DFT results

a-Ga-Zn-O (cation ratio Ga:Zn = 1:2), Zn atom (neighbours O at 1.91, 1.94, 2.03 and 2.03 Å; nearest metal Zn at 2.95 Å; 5.06 Å from the defect) at an O vacancy holding one H (charge 0; as H on metal; the missing O was bonded to 1 Ga and 2 Zn; nearest metals Zn at 1.4 Å, Zn at 2.0 Å, Ga at 2.6 Å, Ga at 3.2 Å and Zn at 3.5 Å) by HSE06 on r²SCAN geometries (remark: not checked against measurements; a learned potential made the glass; the isotropic part lacks core polarization; this form is never the stable one in HSE06) => ⁶⁷Zn isotropic hyperfine parameter A_iso 10.4 MHz, ⁶⁷Zn hyperfine principal value (smallest in magnitude) 9.4 MHz, intermediate-magnitude principal component of the zinc-67 hyperfine interaction 9.9 MHz, zinc-67 principal hyperfine parameter A of largest magnitude 12.0 MHz
low-density a-InGaZnO₄ (ρ = 5.24 g/cm³), Zn atom (neighbours O at 1.96, 1.98 and 2.03 Å; nearest metal Ga at 2.77 Å; 1.81 Å from the defect) at an O vacancy (charge +1; the missing O was bonded to 1 Ga and 2 Zn; nearest metals Ga at 1.5 Å, Zn at 1.8 Å, Zn at 2.1 Å, Zn at 3.4 Å and Ga at 3.6 Å) by HSE06 on r²SCAN geometries (remark: not checked against measurements; a learned potential made the glass; the isotropic part lacks core polarization; this form is never the stable one in HSE06) => ⁶⁷Zn isotropic hyperfine parameter A_iso 335 MHz, ⁶⁷Zn hyperfine principal value (smallest in magnitude) 325 MHz, intermediate-magnitude principal component of the zinc-67 hyperfine interaction 326 MHz, zinc-67 principal hyperfine parameter A of largest magnitude 356 MHz
a-Ga-Zn-O (cation ratio Ga:Zn = 1:5), Zn atom (neighbours O at 1.88, 1.94 and 2.21 Å; nearest metal Zn at 2.80 Å; 1.83 Å from the defect) at an O vacancy (charge +1; the missing O was bonded to 1 Ga and 2 Zn; nearest metals Ga at 1.8 Å, Zn at 1.8 Å, Zn at 1.8 Å, Zn at 3.1 Å and Zn at 3.4 Å) by r2SCAN (remark: not checked against measurements; a learned potential made the glass; the isotropic part lacks core polarization; this form is never the stable one in HSE06) => ⁶⁷Zn isotropic hyperfine parameter A_iso 90.0 MHz, ⁶⁷Zn hyperfine principal value (smallest in magnitude) 82.0 MHz, intermediate-magnitude principal component of the zinc-67 hyperfine interaction 85.0 MHz, zinc-67 principal hyperfine parameter A of largest magnitude 103 MHz
amorphous Ga-Zn oxide (Ga:Zn = 1:1), Zn atom (neighbours O at 1.85 and 2.04 Å; nearest metal Ga at 2.76 Å; 2.39 Å from the defect) with the most spin in its sphere at an O vacancy holding one H (charge 0; as H on metal; the missing O was bonded to 2 Ga and 1 Zn; nearest metals Ga at 1.8 Å, Ga at 2.0 Å, Zn at 2.4 Å, Ga at 3.6 Å and Ga at 3.7 Å) by LAK on r²SCAN geometries (remark: not checked against measurements; a learned potential made the glass; the isotropic part lacks core polarization; this form is never the stable one in HSE06) => ⁶⁷Zn isotropic hyperfine parameter A_iso 688 MHz, ⁶⁷Zn hyperfine principal value (smallest in magnitude) 676 MHz, intermediate-magnitude principal component of the zinc-67 hyperfine interaction 677 MHz, zinc-67 principal hyperfine parameter A of largest magnitude 710 MHz